[r2SCAN+rVV10] near-interface oxygen vacancy in a-Al2O3/a-InGaZn4O7, 1.4 Å into the amorphous InGaZn4O7 from interface 2, total charge 0, reaction: the O vacancy + H2 → 2 H on its cations (remark: one path at one site in one model; the reactants have a lower arrangement; not checked against measurements): formation energy of the initial state from the neutral site and gas-phase H2 = 0.75 eV
[r2SCAN (VASP)] CSi (space group P6_3mc), Ge substituting for C at the (0001) triple Shockley-type stacking fault, (5,3) in Zhdanov notation,, 4H polytype, Zhdanov notation read towards the Si face, charge state 0: V_rel (far from the fault) = 16.6 Å³
[DFT-r2SCAN] low-density amorphous structure of InGaZnO4 at 5.53 grams per cubic centimetre, In atom (bonded to 5 O; 3.88 Å from the defect) at an O vacancy holding one H (charge +1; as H on metal; the missing O was bonded to 3 Ga and 1 Zn; nearest metals Ga at 2.1 Å, Zn at 2.2 Å, Ga at 2.4 Å, Ga at 2.5 Å and Ga at 3.1 Å) (remark: such values missed their lab check, which had only other elements; a learned potential made the glass; the structure isn't a minimum in HSE06): nuclear quadrupole interaction constant C_Q(¹¹⁵In) = 71 MHz, asymmetry parameter of the nuclear quadrupole interaction = 0.56
[ωB97X-D3(BJ)] gaseous WMe3⁺, triplet, cation of: trimethyltungsten (remark: a ground state's spin is unsure): Hirshfeld charge on W = 0.80 e, least positive Hirshfeld charge on one methyl ligand = 0.06 e, most positive Hirshfeld partial charge among the CH3 ligands = 0.09 e, Hirshfeld spin density on W = 1.85, minimum Hirshfeld spin population on a single methyl ligand = 0.03, highest Hirshfeld spin population on one methyl ligand = 0.06